First-principles data

* rock-salt lithium hydride(001) surface, d<sub>slab</sub> = 16.1 Å: PBE0@PBE theoretical band gap 3.9 eV
* In6PAs3Sb2 in P3m1: HSE06 theoretical E<sub>gap</sub> (HOMO-LUMO) 0.120 eV
* InAlO<sub>3</sub> in R3c: PBEsol theoretical band gap 2.4 eV
* ordered Sc<sub>0.5</sub>In<sub>0.5</sub>N in R-3m, Ti at the In position, 25% titanium-substituted, +1.6% equibiaxial strain in (0001) ∥ cubic {111}: PBEsol unit cell dimension a 3.300 Å, lattice parameter c 15.15 Å, mean distance between the dopant and its 6 nearest neighbours 2.222 Å, volumetric strain based on volume per atom -1.689 %
* ordered Hf<sub>0.5</sub>Zr<sub>0.5</sub>O<sub>2</sub>(010) surface in P2<sub>1</sub>/m, d<sub>slab</sub> = 3.6 Å: LDA IP 6.3 eV
* rock-salt ZrN in Fm-3m, (001) surface, 13.8 Å film: PET-OMat-S (machine-learned potential) surface formation energy 1.2 J/m²
* sinoite (disilicon dinitride oxide), (010) face, d<sub>slab</sub> = 8.3 Å: PBEsol electron affinity χ 3.6 eV
* HfZrTi2Se8 in P2/m: PBE+D3(BJ) density of states N(E) averaged over approximately E<sub>F</sub> ± 0.4 eV 0.253 states/eV per atom